According to r2SCAN+rVV10 with HSE06 band edges, a 4H SiC(0001)A/BP(111)B heterostructure has an Ev(SiC) - Ev(BP) of -1.97 eV and an Ec(SiC) - Ec(BP) of -0.775 eV.
At the r2SCAN+rVV10 with HSE06 band edges level, a tetragonal HfO₂(101)/CaIn₂P₂(0001) heterostructure shows an Ev(HfO₂) - Ev(CaIn₂P₂) of -4.12 eV and an Ec(HfO₂) - Ec(CaIn₂P₂) of 1.04 eV.
At the r2SCAN+rVV10 with HSE06 band edges level, a Sr₂TiO₄(001)/SiS₂(010) heterostructure shows an Ev(Sr₂TiO₄) - Ev(SiS₂) of 2.14 eV and an Ec(Sr₂TiO₄) - Ec(SiS₂) of 1.80 eV.
At the r2SCAN+rVV10 with HSE06 band edges level, a NaYS₂(101̄4)/SnO₂(100) heterostructure shows an Ev(NaYS₂) - Ev(SnO₂) of 2.46 eV and an Ec(NaYS₂) - Ec(SnO₂) of 2.79 eV.
At the r2SCAN+rVV10 with HSE06 band edges level, a BaO(100)/SrTiO₃(100) heterostructure shows an Ev(BaO) - Ev(SrTiO₃) of 0.212 eV and an Ec(BaO) - Ec(SrTiO₃) of 0.104 eV.
At the r2SCAN+rVV10 with HSE06 band edges level, a CeO₂(111)/Ge₂Sb₂Te₅(0001) heterostructure shows an Ev(CeO₂) - Ev(Ge₂Sb₂Te₅) of -2.76 eV and an Ec(CeO₂) - Ec(Ge₂Sb₂Te₅) of 0.384 eV.
At the r2SCAN+rVV10 with HSE06 band edges level, an AlGaAs₂(100) [zincblende (110)]/Sb₂Se₃(100) heterostructure shows an Ev(AlGaAs₂) - Ev(Sb₂Se₃) of 0.162 eV and an Ec(AlGaAs₂) - Ec(Sb₂Se₃) of 0.571 eV.
At the r2SCAN+rVV10 with HSE06 band edges level, a CuInSe₂(110)/SrTiO₃(110) heterostructure shows an Ev(CuInSe₂) - Ev(SrTiO₃) of 2.51 eV and an Ec(CuInSe₂) - Ec(SrTiO₃) of -0.0846 eV.